{"formula": "rhombohedral KLuS₂(10-14) deposited on cubic KZnF₃(110)", "xc": "r2SCAN+rVV10 with HSE06 band edges", "valence band step from KZnF₃ to KLuS₂ [eV]": 4.06, "conduction band step from KZnF₃ to KLuS₂ [eV]": 0.968}
{"formula": "orthorhombic BaZnOS(110) deposited on rhombohedral InSe(0001), lattice match 2", "xc": "r2SCAN+rVV10 with HSE06 band edges", "valence band step from InSe to BaZnOS [eV]": 0.757, "conduction band step from InSe to BaZnOS [eV]": 3.01}
{"formula": "grossite CaAl₄O₇(100) deposited on hexagonal MoTe₂(0001)", "xc": "r2SCAN+rVV10 with HSE06 band edges", "valence band step from MoTe₂ to CaAl₄O₇ [eV]": -2.00, "conduction band step from MoTe₂ to CaAl₄O₇ [eV]": 2.67}
{"formula": "rhombohedral Ga₂O₃(0001) deposited on rhombohedral RbNdSe₂(0001)", "xc": "r2SCAN+rVV10 with HSE06 band edges", "remark": "4f levels left out", "valence band step from RbNdSe₂ to Ga₂O₃ [eV]": -4.39, "conduction band step from RbNdSe₂ to Ga₂O₃ [eV]": -2.27}